Simulation summary

## Sb2Se2Te, sheet
r2SCAN+D4 results
remark: doubtful
electron affinity: 4.07 eV

## vanadium ditelluride, nanosheet
rev-vdW-DF2 results
remark: doubtful: the gap is so narrow that the bands may be crossed or inverted
calculated band gap: 0.12 eV